According to RPBE on r2SCAN geometries, Pd(Al) in copper dialuminide [I4/mcm] (rich limits set by the pure elements or spontaneous vacancies, ignoring other compounds) (remark: not checked against measurements) has a Pd impurity formation energy in the Cu-rich limit, referenced to bulk Pd of -0.75 eV and a Pd impurity formation energy in the Al-rich limit, referenced to bulk Pd of -0.53 eV.
According to r2SCAN on r2SCAN+rVV10 geometries, one He atom in amorphous SiO₂ (densified) (at one cell's lowest site, centred 3.02 Å from the nearest atom of the undisturbed glass, closest contact He to O 3.03 Å) (remark: not checked against measurements; the glass is a bond-switching model) has a solution energy E_sol (gas-phase reference, negative = bound) of -0.01 eV.
At the DFT-r2SCAN level, Ge_i in amorphous Ti₄₂C₁₇N₄₁ (relaxed from the largest voids, mean over sites) (remark: not checked against measurements; a learned potential made the glass) shows a solution energy referenced to bulk Ge of 1.35 eV.
According to PBEsol on r2SCAN geometries, an extra Ta atom in amorphous TaC (relaxed from the largest voids, mean over sites) (remark: not checked against measurements; a learned potential made the glass; the glass settled further at some sites) has a solution energy referenced to bulk Ta of -1.38 eV.
According to r2SCAN+rVV10, one CH4 molecule in a-SiC:H (42 at.% H, Si₄₀C₄₄H₆₀) (at one cell's lowest site, centred 2.2 Å from the nearest atom of the undisturbed glass, closest contact H to H 1.89 Å) (remark: not checked against measurements; the glass is a bond-switching model) has a solution energy E_sol (gas-phase reference, negative = bound) of 0.09 eV and a zero-point energy correction to the solution energy of 0.09 eV.
At the PBEsol on r2SCAN geometries level, Ga_i in amorphous Si₂N₂O (charge +2, Fermi level at mid-gap, mean over cells' lowest sites) (remark: not checked against measurements; a learned potential made the glass; the guest binds to a flaw of the glass in some cells; the glass settled further in some cells) shows a solution energy referenced to bulk Ga of 3.29 eV and a solution energy relative to a free Ga atom of 0.23 eV.
At the DD-PBE0 on r2SCAN geometries level, an extra Co atom in amorphous Si3N4 (charge +3, Fermi level at mid-gap, mean over cells' lowest sites) (remark: not checked against measurements; a learned potential made the glass; charge or spin leaves the guest in some cells; the guest binds to a flaw of the glass in some cells; an electronic state is unsure) shows a solution energy relative to a free Co atom of 0.50 eV.
At the RPBE on rescaled r2SCAN geometries level, Nᵢ in titanium [P6₃/mmc] (most stable site, N next to 6 Ti, N taken from NH3 with release of H2) (remark: the same calculation in r2SCAN missed its lab check on heats of solution) shows a solution energy without ZPE correction of -2.57 eV and an energy of dissolution (r2SCAN ZPVE included) of -2.97 eV.
According to PBEsol on r2SCAN geometries, Ta(Co) in cobalt disilicide [Fm3̄m] (remark: not checked against measurements) has a Ta impurity formation energy, referenced to bulk Ta and bulk Co of 3.18 eV.
At the PBEsol on r2SCAN geometries level, Fe on Ti's site in TiAl3 [I4/mmm] (rich limits set by the pure elements or spontaneous vacancies, ignoring other compounds) (remark: not checked against measurements) shows a Fe impurity formation energy in the Ti-rich limit, referenced to bulk Fe of 1.27 eV and a Fe impurity formation energy in the Al-rich limit, referenced to bulk Fe of -0.35 eV.
At the r2SCAN on r2SCAN+rVV10 geometries level, one CO2 molecule in hydrogenated amorphous silicon, with 10% H (modelled as H12Si108) (at one cell's lowest site, centred 2.8 Å from the nearest atom of the undisturbed glass, closest contact O to Si 2.87 Å) (remark: not checked against measurements; a learned potential made the glass; for the intact gas, which may also react with the glass) shows a solution energy E_sol (gas-phase reference, negative = bound) of 0.93 eV.
At the optB86b-vdW on r2SCAN geometries level, Li(Al) in nickel monoaluminide [Pm3̄m] (remark: not checked against measurements) shows a Li impurity formation energy, referenced to bulk Li and bulk Al of 0.94 eV.
According to r2SCAN+rVV10 on r2SCAN geometries, a single Ba atom inserted into an amorphous SiCN:H network with 39 at.% H (charge +2, Fermi level at mid-gap, mean over cells' lowest sites) (remark: not checked against measurements; the glass is a bond-switching model; the glass settled further in some cells) has a solution energy referenced to bulk Ba of -0.62 eV and a solution energy relative to a free Ba atom of -2.81 eV.
At the PBEsol on r2SCAN geometries level, an extra Ru atom in amorphous TaN (relaxed from the largest voids, mean over sites) (remark: not checked against measurements; a learned potential made the glass) shows a solution energy referenced to bulk Ru of 0.53 eV.
According to DFT-r2SCAN, Ni(Ru) in ruthenium aluminide [Pm3̄m] (rich limits set by the pure elements or spontaneous vacancies, ignoring other compounds) (remark: not checked against measurements) has a Ni impurity formation energy in the Ru-rich limit, referenced to bulk Ni of -0.27 eV and a Ni impurity formation energy in the Al-rich limit, referenced to bulk Ni of -1.69 eV.
At the r2SCAN on r2SCAN+rVV10 geometries level, one He atom in amorphous ZrSiO4 (at one cell's lowest site, centred 2.86 Å from the nearest atom of the undisturbed glass, closest contact He to O 2.87 Å) (remark: not checked against measurements; a learned potential made the glass) shows a solution energy E_sol (gas-phase reference, negative = bound) of 0.01 eV.
At the RPBE on r2SCAN geometries level, Si(B) in titanium diboride [P6/mmm] (remark: not checked against measurements; may not be converged with the cell's size) shows a Si impurity formation energy, referenced to bulk Si and bulk B of 3.02 eV.
At the PBEsol on rescaled r2SCAN geometries level, the bound H–vacancy pair, with the vacancy on the Pt site, in platinum dialuminide [Fm3̄m] (H next to 2 Al, including the vacancy's formation, H taken from H2 gas, removed Pt referred to the pure element) (remark: not checked against measurements) shows a solution energy without ZPE correction of 3.55 eV and an energy of dissolution (r2SCAN ZPVE included) of 3.58 eV.
At the r2SCAN+rVV10 level, one Xe atom in hydrogenated silicon nitride glass (SiN:H, H atomic fraction 20%) represented by Si₄₄N₆₂H₂₆ (at one cell's lowest site, centred 2.13 Å from the nearest atom of the undisturbed glass, closest contact Xe to H 2.40 Å) (remark: not checked against measurements; the glass is a bond-switching model) shows a solution energy E_sol (gas-phase reference, negative = bound) of 1.34 eV and a zero-point energy correction to the solution energy of 0.02 eV.
According to optB86b-vdW on r2SCAN geometries, Li(Ir) in iridium [Fm3̄m] (remark: not checked against measurements) has a solution energy of Li relative to bulk Li of -0.38 eV.
According to r2SCAN+rVV10, one HF molecule in phosphosilicate glass (P/Si molar ratio 0.125, simulated as Si₃₂P₄O₇₄) (at one cell's lowest site, centred 2.61 Å from the nearest atom of the undisturbed glass, closest contact H to O 1.53 Å) (remark: not checked against measurements; the glass is a bond-switching model) has a solution energy E_sol (gas-phase reference, negative = bound) of -0.74 eV and a zero-point energy correction to the solution energy of 0.08 eV.
According to optB86b-vdW on r2SCAN geometries, Al(Re) in rhenium [P6₃/mmc] (remark: not checked against measurements) has a solution energy of Al relative to bulk Al of 0.03 eV.
At the PBEsol on r2SCAN geometries level, Li_i in amorphous SiO₂ (charge +1, Fermi level at mid-gap, mean over cells' lowest sites) (remark: not checked against measurements; a learned potential made the glass) shows a solution energy referenced to bulk Li of -1.70 eV and a solution energy relative to a free Li atom of -3.38 eV.
According to PBEsol on rescaled r2SCAN geometries, H bound to a monovacancy in tantalum [Im3̄m] (H next to 5 Ta, including the vacancy's formation, H taken from H2 gas) (remark: not checked against measurements) has a solution energy without ZPE correction of 2.34 eV and an energy of dissolution (r2SCAN ZPVE included) of 2.36 eV.